Compound  Space group  System  Method  Lattice heat conductivity [W/m·K]  Isotope-pure lattice thermal conductivity (LTC) [W/m·K]  κ$_{lat}$ (grain size 100 nm) [W/m·K]  Phonon thermal diffusivity D$_{ph}$ [mm²/s]  Volumetric heat capacity at constant volume [MJ/(m³ K)]  Heat-capacity-weighted anharmonic linewidth (% of frequency)
ZrSn$_{2}$O$_{6}$  P$\bar{3}$1m  at 300 K  r2SCAN  17  17  9.5  6.6  2.57  1.1